Calculated properties

With GFN1-xTB (tight binding), we obtain for monoclinic zirconium triselenide (P21/m) ((001) in-plane biaxial strain of +3%) a strain energy per atom of 13.34 meV/atom and a mean in-plane normal stress in the tension-positive convention of 3.084 GPa.
Calculations on orthorhombic CsAuZnSe2 (Cmme) (strained +2.25% in shear between [001] and [100]) with PBEsol yield a strain energy per atom of 0.579 meV/atom and a shear stress of 0.293 GPa.
Calculations on Rb3TlCl4 (I4/mmm) (-3% biaxial strain in the (100) plane) with rev-vdW-DF2 yield a strain energy per atom of 11.06 meV/atom and a mean in-plane normal stress in the tension-positive convention of -1.836 GPa.
Calculations on orthorhombic copper(I) dicyanamide (Cmcm) ((001) in-plane biaxial strain of +1%) with r²SCAN+D3(BJ) yield a strain energy per atom of 0.247 meV/atom and a mean in-plane normal stress in the tension-positive convention of 0.300 GPa.
Calculations on rhombohedral BaSrLaRuO6 (R3) (-1.5% uniaxial strain parallel to [11-20]) with MACE-MPA-0 (machine-learned potential) (remark: not the ground state) yield a strain energy per atom of 0.145 meV/atom and a σ (uniaxial, tension positive) of -0.018 GPa.
With PBEsol, we obtain for rock salt barium monotelluride ((001) in-plane biaxial strain of +0.75%) a strain energy per atom of 0.981 meV/atom and a mean in-plane normal stress in the tension-positive convention of 0.609 GPa.
Calculations on tetragonal Ca3MgCu2 (P4/mmm) ((100) in-plane biaxial strain of -1%) with PET-OMat-S (machine-learned potential) yield a strain energy per atom of 0.774 meV/atom and a mean in-plane normal stress in the tension-positive convention of -0.494 GPa.
With PBEsol, we obtain for B4 magnesium selenide ((11-20) in-plane biaxial strain of +2.4%) a strain energy per atom of 6.145 meV/atom and a mean in-plane normal stress in the tension-positive convention of 1.640 GPa.
With PET-OMat-S (machine-learned potential), we obtain for trigonal In2GaNSb2 (P3m1) ((11-20) in-plane biaxial strain of +3%) a strain energy per atom of 10.32 meV/atom and a mean in-plane normal stress in the tension-positive convention of 1.900 GPa.
Calculations on tetragonal Ta4AlW5 (P4/mmm) ((001) in-plane biaxial strain of +0.5%) with SevenNet-0 (machine-learned potential) yield a strain energy per atom of 0.478 meV/atom and a mean in-plane normal stress in the tension-positive convention of 0.930 GPa.
With r2SCAN, we obtain for tetragonal CdHgZn2S4 (P-42m) (strained +5.4% in shear between [110] and [001]) a strain energy per atom of 6.629 meV/atom and a shear stress of 1.761 GPa.
With PET-MAD-S 1.6+D3(BJ) (machine-learned potential), we obtain for monoclinic KCuH2 (C2/m) (uniaxial strain ∥ [001]: +3%, transverse dimensions constant) a strain energy per atom of 1.960 meV/atom and a σ (uniaxial, tension positive) of 1.325 GPa.
Calculations on pyrochlore lutetium dititanate (+1% uniaxial strain parallel to [001]) with PBEsol yield a strain energy per atom of 1.050 meV/atom and a σ (uniaxial, tension positive) of 3.000 GPa.
With PBEsol, we obtain for orthorhombic GaAl4N5 (Immm) (uniaxial strain ∥ [010]: +3%, transverse dimensions constant) a strain energy per atom of 8.931 meV/atom and a σ (uniaxial, tension positive) of 10.79 GPa.
With r2SCAN, we obtain for orthorhombic BeZnTe2 (Pmn21) (+1.2% uniaxial strain parallel to [001]) a strain energy per atom of 0.691 meV/atom and a σ (uniaxial, tension positive) of 0.730 GPa.
Calculations on orthorhombic yttrium monoaluminate (Imma) (-3% uniaxial strain parallel to [100]) with PBEsol yield a strain energy per atom of 10.17 meV/atom and a σ (uniaxial, tension positive) of -10.97 GPa.
With optB88-vdW, we obtain for orthorhombic Ge2Si (Imm2) (-4.5% uniaxial strain parallel to [001]) a strain energy per atom of 13.48 meV/atom and a σ (uniaxial, tension positive) of -3.976 GPa.
With r2SCAN, we obtain for trigonal ScGa2AlN4 (P3m1) ((0001) in-plane biaxial strain of -1.5%) a strain energy per atom of 6.389 meV/atom and a mean in-plane normal stress in the tension-positive convention of -5.773 GPa.
Calculations on β-GaSe (P63/mmc) (+2% biaxial strain in the (10-10) plane) with PBEsol+D3(BJ) yield a strain energy per atom of 4.069 meV/atom and a mean in-plane normal stress in the tension-positive convention of 1.471 GPa.
With SOGGA, we obtain for IrSb3 (Im-3) (-2.4% biaxial strain in the (111) plane, other dimensions held) a strain energy per atom of 25.41 meV/atom and a mean in-plane normal stress in the tension-positive convention of -7.258 GPa.
With r2SCAN, we obtain for wolframite-type ScTaO4 (P2/c) (+2% uniaxial strain along [100], other dimensions held) a strain energy per atom of 4.202 meV/atom and a σ (uniaxial, tension positive) of 5.733 GPa.
With GAM, we obtain for antiperovskite Sr3NSb (Pm-3m) ((001) in-plane biaxial strain of -2%) a strain energy per atom of 8.508 meV/atom and a mean in-plane normal stress in the tension-positive convention of -2.077 GPa.
Calculations on rhombohedral Ga5Al2SbAs6 (R3m) (uniaxial strain ∥ [11-20]: +3%, transverse dimensions constant) with GFN1-xTB (tight binding) yield a strain energy per atom of 6.076 meV/atom and a σ (uniaxial, tension positive) of 2.660 GPa.
With MEAM (force field), we obtain for tetragonal PtNi4 (I4/m) (uniaxial strain ∥ [110]: -4.5%, transverse dimensions constant) a strain energy per atom of 25.27 meV/atom and a σ (uniaxial, tension positive) of -16.23 GPa.
With PET-MAD-S 1.6 (machine-learned potential), we obtain for tetragonal Fr2NaGaCl5F (I4mm) (strained +5.4% in shear between [110] and [001]) a strain energy per atom of 3.833 meV/atom and a shear stress of 0.904 GPa.
Calculations on tetragonal Ti4Pt4In2BiSb (I-4) (+3% uniaxial strain parallel to [110]) with r²SCAN+D3(BJ)-ATM yield a strain energy per atom of 8.474 meV/atom and a σ (uniaxial, tension positive) of 4.596 GPa.
Calculations on tetragonal Mg5SeTe4 (I-4m2) ((001) in-plane biaxial strain of -3%) with PET-OMAD-S (machine-learned potential) yield a strain energy per atom of 6.436 meV/atom and a mean in-plane normal stress in the tension-positive convention of -1.111 GPa.
Calculations on trigonal germanium disulphide (P3121) ((0001) in-plane biaxial strain of +1.5%) with optB88-vdW yield a strain energy per atom of 2.102 meV/atom and a mean in-plane normal stress in the tension-positive convention of 0.931 GPa.
Calculations on monoclinic SrCaGe2Se4 (P2/m) ((001) in-plane biaxial strain of -1.2%) with PBEsol yield a strain energy per atom of 1.908 meV/atom and a mean in-plane normal stress in the tension-positive convention of -1.041 GPa.
With PET-OMat-S (machine-learned potential), we obtain for tetragonal silver selenogallate (P-4m2) (+2.4% uniaxial strain parallel to [110]) a strain energy per atom of 1.334 meV/atom and a σ (uniaxial, tension positive) of 0.717 GPa.
With SCAN+rVV10, we obtain for trigonal GeSi5 (P3m1) ((0001) in-plane biaxial strain of -0.75%) a strain energy per atom of 1.760 meV/atom and a mean in-plane normal stress in the tension-positive convention of -1.783 GPa.
With PBEsol, we obtain for monoclinic CdZn3W4O16 (P2) ((100) in-plane biaxial strain of +1%) a strain energy per atom of 1.319 meV/atom and a mean in-plane normal stress in the tension-positive convention of 1.813 GPa.